trigonal MgCd5Se2Te4 in P3m1 | GAM | calculated smallest direct gap 0.391 eV
cubic CaLa2O4 in Fd-3m, with the lattice vectors of CaY2O4 | HSE06 | calculated band gap 5.12 eV